crystal & case & theory & remark & energy relative to the polar o-phase (Pca2_1) film [meV per formula unit] \\
\hline
monoclinic HfO$_2$, space group P21/c & film constrained in plane to the (101) net of the polar phase, biaxially strained by -2%, in its own energetically favored orientation & LDA & not checked against measurements; the monoclinic phase is strongly distorted & 41.7 \\